Simulation summary

With HSE06, we obtain for rhombohedral LaOF a calculated least direct gap of 5.85 eV.
Calculations on a neutral OV defect in 3C-SiC strained by (+0.2%, +0.2%, −1%) with r2SCAN with broken-symmetry determinants yield a zero-spin state above the triplet of 0.19 eV.
Calculations on Mo3Ge4Si2 (space group I4/mmm) with r²SCAN yield a cohesive energy of 4.85 eV/atom and a states at Fermi level of 0.079 per eV per atom.
With HSE06, we obtain for Lu2MgSe4 (space group Fd-3m) a calculated band gap of 2.3 eV.